amorphous Ga-Zn oxide (Ga:Zn = 5:1), O atom (bonded to 2 Ga and 1 Zn; 2.78 Å from the defect) at an O vacancy with one H 2.2 Å away (charge -1; as H on metal; the missing O was bonded to 2 Ga and 1 Zn; the metals nearest to the vacant site are Ga at 1.4 Å, Ga at 1.6 Å, Zn at 2.4 Å, Ga at 2.7 Å and Zn at 3.1 Å) by r2SCAN meta-GGA (remark: such values missed their lab check; a learned potential made the glass; metals trap two of the electrons) -> ¹⁷O QCC (C_Q) 5.88 MHz, asymmetry parameter η of the electric field gradient tensor 0.45
non-crystalline In–Ga–Zn oxide with [In]:[Ga]:[Zn] = 3:2:1, O atom (bonded to 1 In, 1 Ga and 1 Zn at 1.82 to 2.07 Å), defect-free, quenched sample 7 by r²SCAN with semicore states (remark: such values missed their lab check; a learned potential made the glass) -> ¹⁷O QCC (C_Q) 6.10 MHz